Simulation summary

ordered Zr₀.₅Ti₀.₅Si in Pmc2₁, #26, +1% axial strain in the [001] direction by PBE -> density of states within about 0.2 eV of the Fermi level 0.313 states/eV per atom
HgTe in I-4m2 by PBEsol -> density 7.881 g/cm³, mean distance to the nearest neighbour 2.821 Å, lattice constant a 4.612 Å, lattice constant c 6.503 Å, mean distance from the Hg site to its 4 nearest neighbours 2.821 Å [experiment: HgTe (F-43m): density 8.079 g/cm³ (single crystal, 290 K)]